Al4 Ge1 Ir1(001) slab (space group #141), terminated by half a plane of IrGe over 4 Al
functional: DFT-r2SCAN
Δz of surface Ge (positive away from the slab center): 0.22 Å
Δz of surface Ir (positive away from the slab center): -0.17 Å

Ba2AgGa (space group R3m)
functional: r2SCAN+rVV10
layer thickness between outermost atomic planes: 4.05 Å
strain ε of the layer when freed from the bulk: 0.3 %
interlayer spacing in the crystal: 8.21 Å
distance of closest approach between atoms of different layers: 4.89 Å

SiC (silicon carbide) (space group #216), Au hopping between interstitial positions, 3C, +1 charge state
functional: DFT-HSE06
migration barrier for 3D percolation: 1.85 eV

Ba3 Ir1 O7(001) slab (space group #127), terminated by Ba2O over 2 O
functional: DFT-r2SCAN
E_vac − E_F: 2.41 eV

K2NaFeO3 (space group Cmme), (111) surface, ending in K over O, from the bulk band edges
functional: r2SCAN+U
electron affinity (EA): -0.03 eV

α-quartz silicon dioxide, Hf–As defect pair (Hf_Si–As_Si)
functional: DFT-r2SCAN
remark: As_Si–Hf_Si(-1) has rearranged away from the named sites; the host may rearrange around As_Si–Hf_Si(-1)
metastable (0/-1) CTL above the VBM: 2.69 eV

HfO2 (hafnium dioxide) (space group #61), O vacancy diffusion, ion charge: -2, path: the easiest that leads in all three directions
functional: r2SCAN on a learned potential's paths
E_m (3D): 1.19 eV

Ba2 La1 O6 Ta1 (space group #12), La-on-Ba antisite (La_Ba)
functional: r2SCAN with HSE06 band edges
remark: further charges may be stable
number of unpaired electrons in the +1 charge state: 0.00
number of unpaired electrons in the 0 charge state: 1

Pa3 Rh3 Sb4 (space group #220), Se replacing Sb (Se_Sb)
functional: DFT-HSE06
remark: further charges may be stable
(+1/0) CTL above the VBM: 0.52 eV
(+1/0) CTL below the CBM: 0.39 eV

Sb1 Sc2 Te1(10-10) slab (space group #194), terminated by Te (out of Sc2Te) over 2 Sc (out of Sc2Te) and 2 Sb
functional: r2SCAN+rVV10
E_vac − E_F: 3.93 eV

B6 Re1 Tm2(041) slab (space group #55), terminated by B over 2 B
functional: DFT-r2SCAN
E_vac − E_F: 3.92 eV

rutile magnesium fluoride(101) slab (space group #136), terminated by F over Mg, from the bulk band edges
functional: DFT-HSE06
E_vac − E_VBM: 10.52 eV